{"formula": "P in place of one Sc atom 4.9 Å below the Al/Sc-terminated Al3Sc(111) surface", "case": "P relaxes off the site", "xc": "rev-vdW-DF2", "remark": "this method missed its lab check on pure metals", "substitution energy (P taken from gaseous PH3 minus 3/2 H2, Sc returned to solid Sc) [eV]": 2.33}
{"formula": "Si-terminated IrSi(011) with one Ir atom 0.8 Å below the surface replaced by Ti", "case": "b < a < c setting", "xc": "BEEF-vdW on rescaled rev-vdW-DF2 geometries", "remark": "the same calculation in rev-vdW-DF2 missed its lab check on pure metals", "substitution energy (Ti taken from solid Ti, Ir returned to solid Ir) [eV]": 0.20, "segregation energy (from the like site 3.5 Å deep, negative if this site is favored) [eV]": 0.18}
{"formula": "P in place of one Zr atom 1.1 Å below the Si-terminated ZrSi2(021) surface", "case": "axes c < a < b, P relaxes off the site", "xc": "RPBE on rescaled rev-vdW-DF2 geometries", "remark": "the same calculation in rev-vdW-DF2 missed its lab check on pure metals; a whole plane shifted sideways, so it may depend on the slab's size; metastable, as a structure with a displaced host atom lies lower", "substitution energy (P taken from gaseous PH3 minus 3/2 H2, Zr returned to solid Zr) [eV]": 3.31}
{"formula": "single Mg-for-Pt substitution in the uppermost atomic plane of Pt(111)", "xc": "BEEF-vdW on rescaled rev-vdW-DF2 geometries", "remark": "the same calculation in rev-vdW-DF2 missed its lab check on pure metals", "substitution energy (Mg taken from solid Mg, Pt returned to solid Pt) [eV]": -2.26, "segregation energy (from the like site 4.6 Å deep, negative if this site is favored) [eV]": 0.20}